Computed values

## TiN(100) (clean surface), Cl atom (in C3H7Cl2Si; bonded to Si, and to Ti of the surface; one of 2 alike) of reacted Si(nPr)Cl3 (split into C3H7Cl2Si (on Ti) and Cl (on Ti)), coverage = 0.86/nm2
r2SCAN+rVV10 results
remark: other products may be lower
Cl–Si bond length: 2.23 Å
adsorbate–surface Cl–Ti bond length: 2.66 Å
vertical distance above the highest heavy atom of the adsorbate-free surface: 2.6 Å

## amorphous Ga-Zn mixed oxide with a molar Ga-to-Zn ratio of 1:2, Zn atom (bonded to 4 O; 3.99 Å from the defect) at an O vacancy (charge 0; the missing O was bonded to 4 Zn; nearest metals Zn at 1.5 Å, Zn at 1.5 Å, Zn at 1.8 Å, Ga at 2.9 Å and Zn at 3.0 Å)
DFT-r2SCAN results
remark: such values missed their lab check; a learned potential made the glass
zinc-67 quadrupolar coupling C_Q: -15.0 MHz
asymmetry parameter η of the electric field gradient tensor: 0.69

## cobalt monoaluminide (Pm-3m, #221), Cl_i, HCl/H2 atmosphere at 1 bar per gas, in the absence of compound formation
DFT-r2SCAN results
remark: not checked against measurements; run without spin, though r2SCAN would give the crystal moments; the small cell strains the interstitial, raising its energy
log10 of the chlorine solubility (atoms per host atom) at 100 °C: -122.3
log10 of the chlorine solubility (atoms per host atom) at 400 °C: -69.9
log10 of the chlorine solubility (atoms per host atom) at 800 °C: -45.6

## bixbyite In2O3 (Ia-3), Li on In's site, C2-symmetric In site, charge -2
DFT-r2SCAN results
Li–O distance to the 2 nearest O neighbors: 2.06 Å
distance from Li to each of its 3rd to 4th closest O neighbors: 2.35 Å
interatomic distance r between Li and its 5th–6th closest O atoms: 2.44 Å

## low quartz (silicon(IV) oxide), Cu_Si, charge 0, spin 3/2, about C2 symmetry, nucleus: Si with 4 O at 1.61 Å, 5.84 Å from the atom with the most spin, mean of 2 alike
PBEsol on HSE06 geometries results
remark: the isotropic part lacks core polarization
isotropic ²⁹Si hyperfine parameter A_iso: -0.72 MHz
silicon-29 dipolar hyperfine coupling constant (A∥ − A_iso)/2: -0.17 MHz

## Cu2O (Pn-3m), interstitial H, charge +1, atom: O with 1 H at 0.99 Å and 3 Cu at 1.89 to 1.90 Å, 1.0 Å from the defect
r2SCAN ΔSCF results
remark: such values missed their lab check; r2SCAN's shift here is over 100% off that measured for like bonds
O 1s core-level shift relative to the perfect crystal: 1.96 eV
O 1s BE shift due to initial-state effects, relative to the perfect lattice: 1.33 eV
final-state relaxation contribution to the O 1s BE shift from the perfect-lattice value: 0.63 eV

## amorphous In-Ga-Zn oxide (In:Ga:Zn = 1:1:2), Zn atom (neighbours O at 1.94, 1.98 and 2.12 Å; H at 1.66 Å; nearest metal Zn at 2.89 Å; 1.66 Å from the defect) at an O vacancy holding one H (charge +1; as H on metal; the missing O was bonded to 1 Ga and 2 Zn; nearest metals Zn at 1.7 Å, Zn at 1.8 Å, Ga at 2.6 Å, Zn at 3.1 Å and Ga at 3.2 Å)
LAK ΔSCF on r2SCAN geometries results
remark: not checked against measurements; a learned potential made the glass; without the cell's charged background, about 0.2 eV higher per unit of positive charge
EB(Zn 2p) − ⟨EB(Zn 2p, defect-free film)⟩: 0.17 eV

## B2 ruthenium monoaluminide, Ti_Al
DFT-r2SCAN results
remark: not checked against measurements
Ω_rel: 2.3 Å^3
slope of the defect formation energy versus biaxial strain in the (001) plane (tensile positive): -34 meV/%
strain coefficient of the formation energy for uniaxial stress along [100], tension positive: -12 meV/%

## bare ruthenium(0001), reaction [C2H5O]* + HfCl4 → Cl* + [C2H5O]HfCl3 at a full inhibitor layer of ethanol (bound by EtOH → C2H5O* + ½ H2; 5.7 per nm²), 10 Pa gas pressure, 1.57 nm² cell
transition-state theory on rev-vdW-DF2//r2SCAN+rVV10 results
remark: not checked against measurements; a lower path may exist; from a constrained structure, not a true saddle; the top may be a constrained point on the way into the layer; with estimated vibrations
base-10 logarithm of the unimolecular rate constant from the adsorbed state in s⁻¹ at 250 °C: 10.5

## interstitial O in a stack with an a-ZrO2 dielectric and Pt(111) top and bottom electrodes, d = 0.9 Å from the electrode's outermost plane, interface 2, 9.9×10¹³ cm^-2
LAK results
remark: one site in one model; run without spin; not checked against measurements
formation energy with EF at the electrode Fermi level, relative to O2 molecules: -1.07 eV

## I loss from SiH2I2* to give SiH2I* and I* on Si-terminated C49-TiSi2(021) (a axis shortest, b axis longest)
r2SCAN+rVV10//rev-vdW-DF2 results
remark: not checked against measurements
reaction energy for separately adsorbed reactants and products: -1.76 eV

## β-gallium sesquioxide (C2/m, #12), oxygen monovacancy (V_O), 1×10²⁰ cm⁻³ of +2 charged defects on 4-coordinated O sites, within the RTA at 300 K, excluding scattering by free electrons and holes
HSE06 (partly with r2SCAN force constants) + T-matrix and Boltzmann transport results
remark: the same calculation in r2SCAN missed its lab check on dopants that give free carriers; the defect's scattering is probably a little low; a lower structure may have been missed; this charge state may not be the stable one
cut-off frequency below which phonon modes account for 50% of the lattice heat conduction: 2.1 THz
phonon mean free path at 50% cumulative thermal conductivity: 74 nm

## amorphous In-Ga oxide (In:Ga = 1:1), Ga atom (with a share of the trapped electrons; neighbours O at 1.90, 1.90, 2.00 and 2.16 Å; nearest metal In at 2.65 Å; 3.3 Å from the defect) at interstitial H (charge -1; as a hydroxyl; nearest metals Ga at 2.5 Å, Ga at 2.5 Å, Ga at 2.5 Å, In at 2.5 Å and Ga at 3.1 Å)
HSE06 ΔSCF on r2SCAN geometries results
remark: not checked against measurements; a learned potential made the glass; metals trap two of the electrons, and in HSE06 such forms are almost never as stable as charge +1; includes a lasting rearrangement of the glass; without the cell's charged background, about 0.2 eV higher per unit of positive charge
EB(Ga 2p) − ⟨EB(Ga 2p, defect-free film)⟩: -0.37 eV

## neutral Be atom interacting with a neutral Sr atom in vacuum, lowest-lying state found, measured from the free-atom dissociation limit
scalar-relativistic Hartree-Fock results
remark: not checked against measurements
pair potential V(r) at r = 2.4 Å: 1.179 eV
pair potential V(r) at r = 2.6 Å: 0.678 eV
pair potential V(r) at r = 2.8 Å: 0.453 eV
pair potential V(r) at r = 3 Å: 0.180 eV

## reaction SiH3N(CH3)2* → N(CH3)2* + SiH3* on Si-terminated IrSi(011) (axes b < a < c)
harmonic transition-state theory on RPBE//rev-vdW-DF2 results
remark: a pose with a barely broken bond is lower; it probably has a faster way to split; only an estimate, as no saddle converged
lg(k_fwd/s⁻¹) at 200 °C: 11.2
lg(k_fwd/s⁻¹) at 300 °C: 11.5
lg(k_fwd/s⁻¹) at 400 °C: 11.7

## monoclinic (P21/c) Hf0.5Zr0.5O2 with La on 6.25% of the cation sites and compensating vacancies on 1.56% of the O sites, clamped to the polar phase's (001) plane at +1% biaxial strain, in its own lowest orientation, one quasi-random Hf15Zr15La2O63 cell
r2SCAN+rVV10 results
remark: not checked against measurements
energy relative to the polar orthorhombic Pca2_1 film: -12.0 meV per formula unit